Computed values

[transition-state theory on rev-vdW-DF2//r²SCAN+rVV10] uncovered (10-10) face of ZnO in the wurtzite structure, reaction GaMe3 → GaMe2* + Me* (dissociative adsorption), 1.34 nm² slab cell (remark: r2SCAN+rVV10 missed its lab check on barriers; a lower path may exist): log k (base 10, s⁻¹) referenced to the adsorbed state, T = 100 °C = 6.3, log k (base 10, s⁻¹) referenced to the adsorbed state, T = 200 °C = 7.6, log k (base 10, s⁻¹) referenced to the adsorbed state, T = 300 °C = 8.4, log k (base 10, s⁻¹) referenced to the adsorbed state, T = 400 °C = 9.0
[DFT-r2SCAN] amorphous In-Zn oxide (In:Zn = 5:1), In atom (neighbours O at 2.02, 2.14, 2.21, 2.22, 2.37 and 2.51 Å; nearest metal In at 3.25 Å; 4.41 Å from the defect) at an O vacancy with one H 2.5 Å away (charge 0; as H on metal; the missing O was bonded to 3 In and 1 Zn; the metals nearest to the vacant site are In at 2.0 Å, In at 2.4 Å, In at 2.5 Å, In at 2.5 Å and Zn at 3.7 Å) (remark: a learned potential made the glass; it may ionize in a larger cell; this form is never the stable one in HSE06): s-channel spin population in the atom's projector augmented-wave sphere = 0.002 electrons, p spin population ρ_p inside the atom's PAW sphere = 0.001 electrons, d-projected spin population within the atomic PAW sphere = 0.001 electrons